Calculated properties

Compound; Space group; Theory; Compression modulus [GPa]; lab value
α-PbO2; Pbcn, No. 60; PBEsol; 111; bulk modulus 141 GPa (II)